h-BN in P63/mmc, -3.6% uniaxial strain along [1-100], other dimensions held
functional: rSCAN
CBM effective mass: 0.55 m₀

monoclinic C14H24Pb2 in #12
functional: rVV10
CBM effective mass: 1.00 m₀

2H-SrNiO3, pressurized to 6 GPa
functional: TASK
CBM effective mass: 1.50 m₀

cubic BaZrO3, -3% (110) biaxial strain, out-of-plane dimension fixed
functional: HSE06 hybrid DFT
CBM effective mass: 0.46 m₀

orthorhombic ordered Zn0.5Cd0.5S0.25Se0.5Te0.25 in #38
functional: DFT (PBEsol)
CBM effective mass: 0.07 m₀

KAgCdS2 in P2/c
functional: OFR2
CBM effective mass: 0.46 m₀

rhombohedral LiBrF6 in #166
functional: HSE06 hybrid DFT
remark: doubtful
CBM effective mass: 2.42 m₀

C5RuSe5 in C2/c, at 2 GPa
functional: DFT-LDA
CBM effective mass: 4.69 m₀

orthorhombic ZnAlNO in #26
functional: DFT-LDA
CBM effective mass: 0.26 m₀

powellite (CaMoO4)
functional: SCAN
CBM effective mass: 2.65 m₀

Li2SiWO6 in R3
functional: HSE06 hybrid DFT
CBM effective mass: 1.33 m₀

rhombohedral TlGaF6 in #148, biaxially strained by +3% in the (0001) plane
functional: DFT (PBEsol)
CBM effective mass: 0.56 m₀